Simulation summary

| Compound | Space group | Case | Method | Remark | Result |
|---|---|---|---|---|---|
| the aqueous cleavage of the Si-Si bond of SiF-Si at a corner of a ten-atom cage cut from silicon and capped with H, as on a (111) face (a cluster model of silicon) by acid hydrolysis with H3O⁺ | - | 3 further explicit waters, etchant at 1 mol/L, associative path | ωB97M-V/SMD//B3LYP-D4 | this method missed its lab check; the change with temperature is unreliable; rough, as its top isn't a saddle; a lower path may exist; probably too high, as the hydronium must stay beside the bond | Gibbs free energy barrier at 80 °C (largest rise from the reactants or any preceding minimum) 176.7 kJ mol⁻¹; log10(k_Eyring/s⁻¹) per bond at 80 °C with 1 mol/L etchant -13.3; Gibbs free energy barrier at 160 °C (largest rise from the reactants or any preceding minimum) 193.8 kJ mol⁻¹; log10(k_Eyring/s⁻¹) per bond at 160 °C with 1 mol/L etchant -10.4 |
| Sr5Ti4O13:Al,Nb (RP structure, 1 Al_Ti and 1 Nb_Ti per 2 f.u.) | - | lowest-energy configuration found, zero stress, SG C2, ideal RP-cell axes a ≤ b | PBEsol on r2SCAN+rVV10 geometries | not checked against measurements | mean O Born charge Z* parallel to a -3.00 e; ⟨Z*bb⟩ of O -3.00 e; average c-axis Born charge of oxygen -2.83 e |
| adsorbate-free rutile SnO2(110) | - | etch step *OH + *OH → *O + H2O(g) (H2O forming from OH and a neighbouring OH; once the site has reacted with 2 HBr), cell area 1.29 nm² | transition-state theory on r2SCAN+rVV10 | not checked against measurements; sensitive to the slab's thickness; the initial surface may have a lower form; the products lie above the transition state | log10(k/s⁻¹) for barrier crossing at 25 °C -24.7; log10(k/s⁻¹) for barrier crossing at 250 °C -8.3; log10(k/s⁻¹) for barrier crossing at 600 °C 0.5 |
| amorphous gallium zinc oxide with an atomic Ga:Zn ratio of 5:1 | - | O atom (bonded to 2 Ga and 1 Zn; 3.01 Å from the defect) at an O vacancy with one H 2.2 Å away (charge -1; as H on metal; the missing O was bonded to 2 Ga and 1 Zn; the metals nearest to the vacant site are Ga at 1.6 Å, Ga at 1.7 Å, Zn at 2.4 Å, Ga at 3.0 Å and Ga at 3.1 Å) | HSE06 on r2SCAN geometries | such values missed their lab check; a learned potential made the glass; metals trap two of the electrons | C_Q(¹⁷O) 5.34 MHz |
| the reaction TiCpCl3(g) + 17/3 SiH2Cl2(g) → TiSi2(s) + 5/3 CH3CCH(g) + 11/3 SiCl2(g) + 4/3 H2(g) + 7 HCl(g) | - | - | optB88-vdW//rev-vdW-DF2 | this method missed its lab check, putting depositions too far uphill | ΔEel for the reaction 13.76 eV; thermodynamic driving force as ΔG of reaction at 200 °C, each gas at 1 bar 8.63 eV; thermodynamic driving force as ΔG of reaction at 300 °C, each gas at 1 bar 7.64 eV; thermodynamic driving force as ΔG of reaction at 400 °C, each gas at 1 bar 6.65 eV |
| gaseous Ni(CH3C(O)O)Cp | - | - | ωB97M-V//ωB97X-D3(BJ) | the singlet is spin-contaminated, so the true gap may be twice this | energy of the singlet state with respect to the triplet state 27.5 kJ mol⁻¹ |
| amorphous InGaZnO_x (In/Ga/Zn molar ratio 1/1/2) | - | Ga atom (with a share of the trapped electrons; neighbours O at 1.87, 1.93 and 2.00 Å; nearest metal In at 2.74 Å; 2.22 Å from the defect) at an O vacancy holding one H (charge -1; as H on metal; the missing O was bonded to 1 In, 1 Ga and 2 Zn; nearest metals In at 2.0 Å, Zn at 2.0 Å, Zn at 2.1 Å, Ga at 2.2 Å and Zn at 3.4 Å) | HSE06 on r2SCAN geometries | such values missed their lab check; a learned potential made the glass; metals trap two of the electrons, and in HSE06 such forms are almost never as stable as charge +1 | ⁷¹Ga quadrupolar coupling constant C_Q 27.9 MHz; asymmetry ηQ of the quadrupole coupling tensor 0.41 |
| surface reaction Ir(CH2CHCH2)(CO)3_ads → Ir(CH2CHCH2)(CO)2_ads + CO_ads on Ir(111) with an O precoverage of 7.4 × 10¹⁴ atoms/cm² | - | supercell area of 1.61 nm² | RPBE//rev-vdW-DF2 | - | ETS relative to the gas-phase reactant -0.17 eV |
| the reaction SiH3CH3* → SiH2CH3* + H* on Si-terminated IrSi(011) (axes b < a < c) precovered with 5.1 F per nm² | - | 1.57 nm² cell | harmonic transition-state theory on optB88-vdW//rev-vdW-DF2 | the same calculation in rev-vdW-DF2 missed its lab check on clean surfaces' barriers; it may split as it lands | decadic logarithm of the forward rate coefficient in s⁻¹ at 200 °C 10.5; decadic logarithm of the forward rate coefficient in s⁻¹ at 300 °C 10.8; decadic logarithm of the forward rate coefficient in s⁻¹ at 400 °C 11.0 |
| amorphous indium gallium oxide with an atomic In:Ga ratio of 2:1 | - | O atom (bonded to 3 In and 1 Ga; 3.75 Å from the defect) at an O vacancy holding one H (charge +1; as H on metal; the missing O was bonded to 4 In; nearest metals In at 2.1 Å, In at 2.1 Å, In at 2.4 Å, In at 2.5 Å and Ga at 3.4 Å) | r2SCAN | not checked against measurements; a learned potential made the glass; without the cell's charged background, about 0.2 eV higher per unit of positive charge; with the core hole its sign may differ | O 1s BE shift (initial state only) vs. mean O BE of the defect-free film 0.46 eV; defect-induced initial-state shift in the O 1s binding energy of the same atom -0.01 eV |
| rock salt GaN with Mg on 4.17% of the cation sites and Ge on 4.17% of the cation sites | - | stress-free, one quasi-random Ga44Mg2Ge2N48 cell | PBEsol | the same calculation in HSE06 missed its lab check | calculated electronic band gap (counting any defect levels) 0.44 eV |
| Ti | P63/mmc | free-standing 0.45 nm thick (10-11) film, 4 atomic layers, both faces Ti-terminated and cut 0.37 Å above the next layer, 300 K, current along [1-210], by projection on atomic spheres | r2SCAN | magnetic here, unlike the bulk, perhaps spuriously; very sensitive to the Fermi level | proportion of the total ballistic conductance G_bal in atomic plane 1, counting from the top 25.0 %; proportion of the total ballistic conductance G_bal in atomic plane 2, counting from the top 25.0 % |
| clean hexagonal La2O3(0001) surface | - | ligand transfer O* + SOCl2 → O-SOCl* + Cl*, which hands Cl to a top La atom (originally bonded to 6 O), 1.20 nm² supercell | r2SCAN+rVV10 | not checked against measurements | initial-state adsorption energy E_ads (negative values indicate binding) -0.99 eV; E(product) − E(separated reactants) -2.46 eV |
| adsorbate-free W(100) | - | one impact of a neutral 25 eV He atom, 0° off-normal, 0 K slab, initial line of flight 1.16 and 1.63 Å from two W atoms of the top layer, depth z positive into the slab from the outermost host atom | r2SCAN molecular dynamics | one trajectory, not a mean | E_kin,proj(t = 12.8 fs) 14.19 eV; E_kin,proj(t = 15.3 fs) 13.30 eV; E_kin,proj(t = 36 fs) 0.74 eV; E_kin,proj(t = 60.4 fs) 9.79 eV; E_kin,proj(t = 124.9 fs) 4.28 eV; E_kin,proj(t = 247.8 fs) 1.95 eV |
| hexagonal GaN | - | B(Ga)–Cd(Ga), global-minimum configuration found for each charge state | HSE06 | not checked against measurements | ΔEf (q = 0) at a hydrostatic volume change ΔV/V0 = -1.5% -88 meV; ΔEf (q = 0) at a hydrostatic volume change ΔV/V0 = +1.5% 80 meV; formation enthalpy change of the defect in charge state 0 with -2% equibiaxial strain in the (001) plane -218 meV; formation enthalpy change of the defect in charge state 0 with +2% equibiaxial strain in the (001) plane 131 meV; strain-induced shift in formation energy for the lowest-energy defect orientation, uniaxial stress along [100], -1% strain, q = 0 -63 meV; strain-induced shift in formation energy for the lowest-energy defect orientation, uniaxial stress along [100], +1% strain, q = 0 8 meV |
| lone Ge ad-atom directly on InP(110), with no layer in between | - | - | r2SCAN+rVV10 | - | closest P separation at the diffusion saddle point (lowest-barrier hop) 2.44 Å; adatom z coordinate at the saddle point of the easiest hop, with the clean surface's topmost atom at z = 0 1.32 Å; q_Bader(TS), lowest-barrier hop 0.19 e; magnitude of the adatom's Hirshfeld spin moment at the transition state of the lowest-barrier hop 0.04 μ_B |
| adsorbate-free Rh(111) surface | - | ordered monolayer of the carboxylic acid C7H5F9O2 (R-COOH → RCOO* + ½ H2, R = 1H,1H,2H,2H-perfluorohexyl) | BEEF-vdW on rev-vdW-DF2 geometries | not checked against measurements; a small difference, which magnifies errors | ΔE_rxn per additional molecule for a coverage change from 2.30 to 2.68 nm⁻² (exothermic if negative) -1.5 eV; ΔE_rxn per additional molecule for a coverage change from 2.68 to 3.22 nm⁻² (exothermic if negative) -0.9 eV |
| bulk AlAs (F-43m) in which 1.56% of the arsenic sites are occupied by selenium (impurity density 3.4×10²⁰ cm⁻³) | - | neutral dopants arranged periodically, fixed undoped r2SCAN cell, without spin-orbit interaction | HSE06 on r2SCAN geometries | this method missed its lab check | rigid-band conductivity effective mass of the pure host at the same free-electron density 0.366 m0; unscreened plasma frequency ħω_p (rigid-band model of the undoped host, same electron density) 1.13 eV |
| C on O's site near the interface of amorphous Al2O3 on bixbyite In2O3(001) | - | 0.4 Å into the amorphous Al2O3 from interface 1 | HSE06 | one site in one model; a metastable level; this method missed its lab check | position of the -1/-2 defect level above the bixbyite In2O3 valence band maximum 2.37 eV |
| bixbyite In2O3 | - | N(O)–Ti(In), charge +1, spin 1/2, on the In site with 6 O at a mean 2.19 Å, about C1 symmetry, nucleus: In with 5 O at 2.18 to 2.21 Å and 1 N at 2.28 Å, 2.28 Å from the atom with the most spin | HSE06 | this charge is never the stable one; the isotropic part lacks core polarization | ¹¹⁵In isotropic hyperfine constant -122 MHz; b(¹¹⁵In) (A∥ = a + 2b) 2.07 MHz |
| decomposition of adsorbed SiClF to adsorbed SiF and adsorbed Cl on silicon-terminated HfSi(210) (indexed with b < c < a) | - | - | rev-vdW-DF2 | this method missed its lab check | activation barrier relative to the adsorbed reactant 0.18 eV |
| hydroxylated α-Al2O3(0001) with a bridging OH density of 15.3 nm⁻² | - | band of the Al-O stretch of OH bonded to two Al (mixed with the bend of OH bonded to two Al; one mode per cell) at the reacting site before the step O-H* + (O)2MoF4* → (O)3MoF3* + HF (earlier: MoF6 binds at O-H and loses F as HF, then the grafted group loses F as HF to another O-H), 1.4 nm² surface cell | rev-vdW-DF2 | such values missed their lab check in r2SCAN+rVV10; less sure, as it couples to atoms that were held | harmonic frequency 704 cm⁻¹ |
| Ge segregant at the Σ11 (113)[1-10] STGB in fcc Cu | - | 1 solute atom per 0.85 nm² | PBEsol | only its sign in r2SCAN was checked against measurements | Rice-Wang ΔW_sep per solute, most favorable free-surface site on either side of the fracture (< 0 embrittling) -0.73 eV |
| initially bare monoclinic HfO2(-111), then modified (added HF: 3.1 per nm²) | - | recoil ejection of HfF from the surface, kick along the outward normal to the group HfF as a whole, which has 5 Hf-O bonds to the surface and whose Hf lies 2.23 Å below the highest atom, 1.31 nm² cell at 0 K | r2SCAN | not checked against measurements | neutral HfF removal energy at frozen geometry 20.05 eV |
| the reaction Al(hfac)(CH3)2* → Al(CH3)2* + hfac* on Al/Cu-terminated η2-CuAl(001) (axes b < c < a) | - | hfac: hexafluoroacetylacetonate | optB88-vdW//rev-vdW-DF2 | the same calculation in rev-vdW-DF2 missed its lab check; the path may rise further; a lower path, on which other bonds change too, may exist; only an estimate, as no saddle converged | activation barrier relative to the adsorbed reactant 1.12 eV; ETS relative to the gas-phase reactant -1.94 eV |
| NbN(100), initially unterminated, after 2.6 N/nm² were exchanged for 3 F each | - | removal of one surface atom as NbF(g), 0.78 nm² supercell | rev-vdW-DF2//r2SCAN+rVV10 | not checked against measurements; an upper bound | energy cost of removal at the easiest site found, with any ligands abstracted from the surface 7.88 eV |
| ZB ZnS(110) at a coverage of 1 H2S per top-layer Zn (2/3 as H2S*, 1/3 as SH* + H*) | - | band of the scissor of SH2 bonded to Zn (the lower in wavenumber of 2 such; one mode per cell) at the reacting site after the step S-H* + SiMe3(NMe2) → S-SiMe3* + HNMe2, 1.2 nm² surface cell | PBEsol | not checked against measurements; the product may have lower forms | IR intensity per cell with the field normal to the surface 0.0 km/mol |
| the reaction AlH(CH3)2* → Al(CH3)2* + H* on Al-terminated γ-TiAl(110) precovered with 4.4 N(CH3)2 per nm² | - | 1.37 nm² cell | harmonic transition-state theory on rev-vdW-DF2 | this method missed its lab check on clean surfaces' barriers; the layer rearranges into a higher form than its reference, and a lower one may exist | base-10 logarithm of the per-site reverse rate constant in s⁻¹ at 300 °C and unit coverages 5.8; base-10 logarithm of the reaction probability per incident gas molecule at 300 °C, if not blocked by the layer 0.0 |
| ZrSSe/SnS2 heterobilayer (ZrSSe on top, ordered Se-Zr-S from the bottom) at the midpoint between the AbC AcB and AbC BaC stackings | - | site letters run upward, cations lowercase and anions uppercase, layers constrained to equal in-plane lattice constants | rev-vdW-DF2 | not checked against measurements | potential step (top vacuum minus bottom vacuum) 39.1 mV |
| gas-phase abstraction MoHCp(CO)3 + NH2 → MoCp(CO)3 + NH3 | - | - | ωB97M-V//ωB97X-D3(BJ) | this method missed its lab check on transition metals' reaction enthalpies | ΔrH(298 K) -163.0 kJ mol⁻¹; ΔG_rxn (100 °C, 1 bar) -167.7 kJ mol⁻¹; ΔG_rxn (200 °C, 1 bar) -168.5 kJ mol⁻¹; ΔG_rxn (300 °C, 1 bar) -169.1 kJ mol⁻¹; ΔG_rxn (400 °C, 1 bar) -169.6 kJ mol⁻¹ |
| amorphous indium gallium oxide with an atomic In:Ga ratio of 1:2 | - | Ga atom (bonded to 4 O at 1.84 to 1.88 Å) (the lower in coupling of 2 such), quenched sample no. 8, free of defects | r2SCAN with semicore states | such values missed their lab check; a learned potential made the glass | ⁷¹Ga quadrupolar coupling constant C_Q -9.3 MHz |
| wurtzite AlN | - | Ga(Al)–V(N), charge +2, spin 1/2, about Cs symmetry, nucleus: Al with 4 N at 1.87 to 1.92 Å, 6.35 Å from the atom with the most spin, mean of 2 alike | HSE06 | the sign means little, as η is near 1 | ²⁷Al nuclear quadrupole coupling constant (NQCC) 3.30 MHz; asymmetry of the EFG tensor 0.98 |